Computed values

## regular Si-Si bond with added H and OH near the interface of nitrided SiO2 on Si(001), 1.2 Å into the Si from interface 1
HISS results
remark: one site in one model; one charge is only metastable; a lower structure may be missing; its rebonding leaves an atom further out short of a bond; the defect moves or rebonds away from this site; the same calculation in HSE06 missed its lab check
(0/-1) charge transition level above the Si VBM: 3.02 eV
(0/-2) charge transition level above the Si VBM: 2.46 eV
(-1/-2) charge transition level above the Si VBM: 1.90 eV